DFT results

| Formula | System | Functional | Remark | E − E(AbBcBbA BaAcAaB) [meV per unit cell] | d_int (distance between the layers' facing atomic planes) [angstrom] | Potential step (top vacuum minus bottom vacuum) [mV] |
|---|---|---|---|---|---|---|
| bilayer of MoSiGeN4 (N-Si-N-Mo-N-Ge-N from the bottom) with its upper layer shifted 5/6 of the cell's long diagonal from AbBcBbA AcCbCcA stacking | sites lettered from the bottom, anions in capitals, AbBcBbA BaAcAaB is at 1/3 | r²SCAN+rVV10 | not checked against measurements | 67.82 | 3.218 | -1045.1 |